Simulation summary

| Compound | Space group | Theory | Elastic shear modulus [GPa] | Young's modulus of elasticity [GPa] |
|---|---|---|---|---|
| TiWB | C2/m | r2SCAN meta-GGA | 181 | 441 |
| AgIr7N16 | P1 | r2SCAN meta-GGA | 166 | 423 |
| CdIn2S4 | I-4 | r2SCAN+rVV10 | 16 | 43 |
| Ag2Se | P212121 | r2SCAN+rVV10 | 15 | 42 |
| Na4CrO4 | P-1 | r2SCAN meta-GGA | 29 | 75 |
| Ca2DyPd3 | Cmmm | r2SCAN meta-GGA | 27 | 72 |
| Bi3PdGe6O18 | P1 | r2SCAN meta-GGA | 30 | 73 |
| SrMg2Sb2 | P-3m1 | r2SCAN meta-GGA | 29 | 71 |
| InClF2 | P42/mnm | r2SCAN+rVV10 | 23 | 58 |
| Sr2CuAl7 | P4mm | r2SCAN meta-GGA | 44 | 107 |
| Mg7In5 | P4/mmm | r2SCAN meta-GGA | 20 | 52 |
| Li2In2SiSe6 | Cc | r2SCAN+rVV10 | 17 | 42 |
| Sr8VMn15Sb16 | Cm | r2SCAN+rVV10 | 27 | 67 |
| Li2Ac2Sn3 | Cmcm | r2SCAN+rVV10 | 35 | 84 |
| NaNi2O4 | P2/m | r2SCAN meta-GGA | 55 | 140 |
| InAsSe | Pnma | r2SCAN+rVV10 | 18 | 45 |
| Y5In2O2 | Imma | r2SCAN meta-GGA | 35 | 91 |
| La3GaTe2 | Fddd | r2SCAN+rVV10 | 28 | 72 |
| Ca2ZnF6 | P-31m | r2SCAN+rVV10 | 34 | 90 |
| CaTi2N3 | P-3m1 | r2SCAN meta-GGA | 166 | 398 |
| Sc6Rh2Al | Immm | r2SCAN meta-GGA | 34 | 90 |
| CdAl2 | P-3m1 | r2SCAN meta-GGA | 19 | 52 |
| Cu2NiTeO6 | Ibca | r2SCAN+U | 64 | 171 |
| Ba2HgO3 | R-3m | r2SCAN meta-GGA | 11 | 32 |
| Mg2AgGa3 | Pmm2 | r2SCAN meta-GGA | 19 | 52 |
| Gd2HfS5 | Pnma | r2SCAN meta-GGA | 48 | 123 |
| TlCrTe2 | P-3m1 | r2SCAN meta-GGA | 21 | 53 |
| Ba6In5N | R-3c | r2SCAN+rVV10 | 15 | 38 |
| Ni3In | P63/mmc | r2SCAN meta-GGA | 65 | 173 |
| antiperovskite Sc3InN | Pm-3m | r2SCAN meta-GGA | 89 | 212 |
| Ti4GeN2 | Cmcm | r2SCAN meta-GGA | 114 | 288 |
| Ba5Co5O14 | P-3m1 | r2SCAN meta-GGA | 57 | 147 |